crystal; method; remark; result
O vacancy in amorphous In–Zn–O with a cation ratio In:Zn of 1:2; r2SCAN + transition-state theory; "a learned potential made the glass; not checked against measurements"; σ(Ea) of the defect diffusivity across samples, q = +2, T = 100–400 °C 0.19 eV
interstitial H in amorphous Sn-Zn oxide (Sn:Zn = 1:2); DD-PBE0 + transition-state theory with r2SCAN prefactors; "a learned potential made the glass; the activation energy is too high, to judge by measurements on In-Ga-Zn oxides"; σ(Ea) of the defect diffusivity across samples, q = +1, T = 100–400 °C 0.10 eV